Task: estimate the PET-OMat-S (machine-learned potential) result for a silver-for-copper substitution (Ag_Cu) in stannite Cu₂CdSnTe₄ (substituted fraction x = 1/8).
Answer: substitution energy 0.0 eV

Q: What does PBEsol give for Sr₃InO [#194]?
A: The ΔE_f is -1.3 eV per atom.

Task: estimate the MS1 result for the Ir₃Ga₂Al(110) surface [#123] (8.5 Å thick film) (remark: doubtful).
Answer: DOS within ~0.2 eV of E_F 0.444 states/eV per atom

Q: What does TPSS give for the InAlN₂(010) surface [#33] (10.0 Å thick film)?
A: The CBM depth below vacuum is 4.1 eV.

Task: estimate the PBEsol result for the BaOsF₆(112̄0) surface [#166] (11.3 Å thick film).
Answer: magnetic moment 0.2 μB per atom

Q: What does optPBE-vdW give for the Hf₂NbVN₄(010) surface [#8] (7.8 Å thick film) (remark: doubtful: it includes the strain energy of another functional's geometry)?
A: The surface energy σ is 2.7 J/m2.

Q: What does SCAN+rVV10 give for SrSbAsO6 [P312]?
A: The electron band mass is 0.42 m0.

Task: estimate the HSE06 result for a silicon-for-germanium substitution (Si_Ge) in Mg₃PtAl₃Ge₂ [#189] (substituted fraction x = 1/6).
Answer: substitution energy 0.3 eV